{"formula": "TaZr2C2N", "sg": "I4/mmm, no. 139", "case": "(0 0 1) surface, 20.5 Å film", "xc": "DFT-r2SCAN", "average nearest-neighbour interatomic distance [angstrom]": 2.206, "slab thickness between the outermost nuclei [angstrom]": 18.11, "shortest interatomic distance [angstrom]": 2.132}
{"formula": "hexagonal Ce2O3", "case": "(0001) surface, 11.9 Å film", "xc": "DFT-PBEsol", "average nearest-neighbour interatomic distance [angstrom]": 2.356, "slab thickness between the outermost nuclei [angstrom]": 10.17, "shortest interatomic distance [angstrom]": 2.291}
{"formula": "Ag2Li", "sg": "P-3m1, no. 164", "case": "(0001) surface, 6.8 Å film", "xc": "DFT-PBE", "average nearest-neighbour interatomic distance [angstrom]": 2.732, "slab thickness between the outermost nuclei [angstrom]": 4.294, "shortest interatomic distance [angstrom]": 2.732}
{"formula": "In4P2AsSb", "sg": "Cm, no. 8", "case": "(0 1 0) surface, 4.4 Å film", "xc": "DFT-PBE", "average nearest-neighbour interatomic distance [angstrom]": 2.575, "slab thickness between the outermost nuclei [angstrom]": 3.471, "shortest interatomic distance [angstrom]": 2.514}
{"formula": "WGeSi", "sg": "I4mm", "case": "(100) surface, 8.1 Å film", "xc": "DFT-PBEsol", "average nearest-neighbour interatomic distance [angstrom]": 2.579, "slab thickness between the outermost nuclei [angstrom]": 6.686, "shortest interatomic distance [angstrom]": 2.506}
{"formula": "Si3C2Ge", "sg": "C2221, no. 20", "case": "(1 1 0) surface, 9.1 Å film", "xc": "DFT-PBE", "average nearest-neighbour interatomic distance [angstrom]": 2.022, "slab thickness between the outermost nuclei [angstrom]": 8.884, "shortest interatomic distance [angstrom]": 1.884}
{"formula": "fluorite-type Sn2Pt", "case": "(1 1 1) surface, 3.8 Å film", "xc": "DFT-PBE", "average nearest-neighbour interatomic distance [angstrom]": 2.811, "slab thickness between the outermost nuclei [angstrom]": 1.747, "shortest interatomic distance [angstrom]": 2.811}
{"formula": "Pd2GeSi", "sg": "P21/m", "case": "(001) surface, 12.6 Å film", "xc": "DFT-PBE", "average nearest-neighbour interatomic distance [angstrom]": 2.465, "slab thickness between the outermost nuclei [angstrom]": 11.61, "shortest interatomic distance [angstrom]": 2.417}
{"formula": "SnMgSSe", "sg": "R3m, no. 160", "case": "(11-20) surface, 7.8 Å film", "xc": "DFT (LDA)", "average nearest-neighbour interatomic distance [angstrom]": 2.510, "slab thickness between the outermost nuclei [angstrom]": 6.465, "shortest interatomic distance [angstrom]": 2.436}
{"formula": "NiAs-type PbPt", "case": "(10-10) surface, 3.7 Å film", "xc": "DFT-PBEsol", "average nearest-neighbour interatomic distance [angstrom]": 2.754, "slab thickness between the outermost nuclei [angstrom]": 2.206, "shortest interatomic distance [angstrom]": 2.736}
{"formula": "GeSb2Te4", "sg": "R-3m", "case": "(10-11) surface, 3.7 Å film", "xc": "DFT-PBEsol", "average nearest-neighbour interatomic distance [angstrom]": 2.880, "slab thickness between the outermost nuclei [angstrom]": 3.891, "shortest interatomic distance [angstrom]": 2.839}
{"formula": "B2 FeCo", "sg": "Pm-3m, no. 221", "case": "(1 1 0) surface, 10.0 Å film", "xc": "DFT-PBE", "average nearest-neighbour interatomic distance [angstrom]": 2.431, "slab thickness between the outermost nuclei [angstrom]": 8.115, "shortest interatomic distance [angstrom]": 2.371}
{"formula": "NbTiO4", "sg": "Cmmm, no. 65", "case": "(0 1 0) surface, 10.2 Å film", "xc": "DFT-PBE", "average nearest-neighbour interatomic distance [angstrom]": 1.948, "slab thickness between the outermost nuclei [angstrom]": 9.415, "shortest interatomic distance [angstrom]": 1.834}
{"formula": "CdPbSSe", "sg": "R3m, no. 160", "case": "(11-20) surface, 8.3 Å film", "xc": "DFT-PBEsol", "average nearest-neighbour interatomic distance [angstrom]": 2.592, "slab thickness between the outermost nuclei [angstrom]": 6.762, "shortest interatomic distance [angstrom]": 2.465}
{"formula": "fluorite CdF2", "sg": "Fm-3m, no. 225", "case": "(1 1 0) surface, 3.8 Å film", "xc": "DFT-PBEsol", "average nearest-neighbour interatomic distance [angstrom]": 2.218, "slab thickness between the outermost nuclei [angstrom]": 2.060, "shortest interatomic distance [angstrom]": 2.218}
{"formula": "tetragonal Pt2Si", "case": "(1 0 0) surface, 7.9 Å film", "xc": "DFT-PBEsol", "average nearest-neighbour interatomic distance [angstrom]": 2.431, "slab thickness between the outermost nuclei [angstrom]": 5.980, "shortest interatomic distance [angstrom]": 2.409}
{"formula": "GaInS2", "sg": "R3m, no. 160", "case": "2D slab, 2 layers", "xc": "PBE+D3(BJ)", "average nearest-neighbour interatomic distance [angstrom]": 2.443, "geometric thickness (center to center of the outermost atoms) [angstrom]": 12.85, "average layer-to-layer distance [angstrom]": 7.912}
{"formula": "MoSnHfS6", "case": "2D slab", "xc": "DFT-PBEsol", "average nearest-neighbour interatomic distance [angstrom]": 2.449, "geometric thickness (center to center of the outermost atoms) [angstrom]": 2.829, "cell length a [angstrom]": 6.231, "mean interatomic distance between tin and its 6 nearest neighbouring atoms [angstrom]": 2.596, "mean interatomic distance between molybdenum and its 6 nearest neighbouring atoms [angstrom]": 2.416}
{"formula": "MoW2Si6", "sg": "C2/m, no. 12", "case": "(1 0 0) surface, 15.7 Å film", "xc": "DFT-PBE", "average nearest-neighbour interatomic distance [angstrom]": 2.581, "slab thickness between the outermost nuclei [angstrom]": 14.29, "shortest interatomic distance [angstrom]": 2.533}
{"formula": "RuWO4", "sg": "Cmmm, no. 65", "case": "(1 0 0) surface, 13.6 Å film", "xc": "DFT-PBE", "average nearest-neighbour interatomic distance [angstrom]": 1.922, "slab thickness between the outermost nuclei [angstrom]": 13.49, "shortest interatomic distance [angstrom]": 1.791}
{"formula": "WTa4C5", "sg": "I4/m, no. 87", "case": "(1 0 0) surface, 10.6 Å film", "xc": "DFT-PBE", "average nearest-neighbour interatomic distance [angstrom]": 2.126, "slab thickness between the outermost nuclei [angstrom]": 9.999, "shortest interatomic distance [angstrom]": 2.030}
{"formula": "PtTiSi2", "case": "(010) surface slab, about 13 Å thick (on the ordered crystal's own axes), with Ir for the outermost Pt", "xc": "DFT-PBE", "average nearest-neighbour interatomic distance [angstrom]": 2.483, "geometric thickness (center to center of the outermost atoms) [angstrom]": 11.67, "distance from a substituent to the closest unsubstituted atom of the slab [angstrom]": 2.368}
{"formula": "NbTaN2", "sg": "Imm2, no. 44", "case": "(1 0 0) surface, 5.8 Å film", "xc": "DFT-PBEsol", "average nearest-neighbour interatomic distance [angstrom]": 2.062, "slab thickness between the outermost nuclei [angstrom]": 4.132, "shortest interatomic distance [angstrom]": 1.980}
{"formula": "TiHfN2", "sg": "P4/nmm, no. 129", "case": "(1 0 0) surface, 4.7 Å film", "xc": "DFT-PBE", "average nearest-neighbour interatomic distance [angstrom]": 2.081, "slab thickness between the outermost nuclei [angstrom]": 3.074, "shortest interatomic distance [angstrom]": 1.981}
{"formula": "Cd2PCl", "sg": "P3m1, no. 156", "case": "2D slab, 1 layer", "xc": "PBE+D3(BJ)", "average nearest-neighbour interatomic distance [angstrom]": 2.549, "geometric thickness (center to center of the outermost atoms) [angstrom]": 3.792, "cell length a [angstrom]": 4.307}
{"formula": "AlGaSb2", "sg": "R3m, no. 160", "case": "(11-20) surface, 8.8 Å film", "xc": "DFT-PBE", "average nearest-neighbour interatomic distance [angstrom]": 2.677, "slab thickness between the outermost nuclei [angstrom]": 7.201, "shortest interatomic distance [angstrom]": 2.665}
{"formula": "TaC", "case": "(110) surface slab, about 10 Å thick, with V for the outermost Ta", "xc": "DFT-PBE", "average nearest-neighbour interatomic distance [angstrom]": 2.117, "geometric thickness (center to center of the outermost atoms) [angstrom]": 7.788, "distance from a substituent to the closest unsubstituted atom of the slab [angstrom]": 2.002}
{"formula": "NbHfCN", "sg": "R3m, no. 160", "case": "(11-20) surface, 6.4 Å film", "xc": "DFT-PBE", "average nearest-neighbour interatomic distance [angstrom]": 2.120, "slab thickness between the outermost nuclei [angstrom]": 4.793, "shortest interatomic distance [angstrom]": 2.077}
{"formula": "wurtzite ZnTe", "case": "(10-10) surface, 3.8 Å film", "xc": "DFT-PBE", "average nearest-neighbour interatomic distance [angstrom]": 2.600, "slab thickness between the outermost nuclei [angstrom]": 1.883, "shortest interatomic distance [angstrom]": 2.600}
{"formula": "RuSeTe", "sg": "Pmn21, no. 31", "case": "(1 0 0) surface, 9.8 Å film", "xc": "DFT-PBE", "average nearest-neighbour interatomic distance [angstrom]": 2.476, "slab thickness between the outermost nuclei [angstrom]": 8.088, "shortest interatomic distance [angstrom]": 2.351}
{"formula": "Hf4CN2", "sg": "I4/mmm, no. 139", "case": "(1 0 0) surface, 6.7 Å film", "xc": "DFT (LDA)", "average nearest-neighbour interatomic distance [angstrom]": 2.186, "slab thickness between the outermost nuclei [angstrom]": 4.652, "shortest interatomic distance [angstrom]": 2.121}
{"formula": "Al5Mo", "sg": "P6322, no. 182", "case": "(10-10) surface, 12.7 Å film", "xc": "DFT-PBEsol", "average nearest-neighbour interatomic distance [angstrom]": 2.687, "slab thickness between the outermost nuclei [angstrom]": 11.34, "shortest interatomic distance [angstrom]": 2.592}